Simulation summary

- BaP₃ in C2/m, no. 12: HSE06 unit-cell parameter a 11.71 Å, lattice parameter b 7.678 Å, lattice parameter c 4.752 Å, density 3.873 g/cc, mean nearest-neighbour distance 2.436 Å, β (conventional cell) 112.5 deg
- Co₄Pt₅Cu in P4/mmm, no. 123, Fe atom occupying a Co lattice site (site 2 of 2), x_Fe = 12.5%: r²SCAN unit-cell parameter a 2.698 Å, lattice parameter c 18.45 Å, average of the 12 shortest interatomic distances from the doping site 2.671 Å, per-atom volume change ΔV/V_0 0.479 %
- Ta3Ir5 in Cmmm: r²SCAN unit-cell parameter a 7.727 Å, lattice parameter b 8.063 Å, lattice parameter c 3.965 Å
- YAlGeO₅ in Pbam, no. 55, Zn atom occupying an Al lattice site, on 1 of 4 sublattice sites: r²SCAN unit-cell parameter a 7.242 Å, lattice parameter b 8.438 Å, lattice parameter c 5.631 Å, average of the 6 shortest interatomic distances from the doping site 1.999 Å, per-atom volume change ΔV/V_0 1.582 %
- V6MoAl in Amm2, Ga substituting for Al, 1 in 4: r²SCAN unit-cell parameter a 4.210 Å, lattice parameter b 6.074 Å, lattice parameter c 8.557 Å, average of the 14 shortest interatomic distances from the doping site 2.793 Å, per-atom volume change ΔV/V_0 -0.174 %
- Pd2Si in P31m, Au substituting for Pd (4-fold site), 1 in 18: r²SCAN unit-cell parameter a 6.507 Å, lattice parameter c 3.496 Å, average of the 4 shortest interatomic distances from the doping site 2.517 Å, per-atom volume change ΔV/V_0 0.778 %
- MgY2AlN in P4/mmm, O substituting for N, 1 in 8: r²SCAN unit-cell parameter a 4.788 Å, lattice parameter c 4.302 Å, average of the 6 shortest interatomic distances from the doping site 2.345 Å, per-atom volume change ΔV/V_0 -0.193 %
- RuAl₂ in I4/mmm, no. 139, Hg atom occupying an Al lattice site, x_Hg = 5.56%: r²SCAN unit-cell parameter a 3.130 Å, lattice parameter c 8.561 Å, average of the 14 shortest interatomic distances from the doping site 2.854 Å, per-atom volume change ΔV/V_0 1.904 %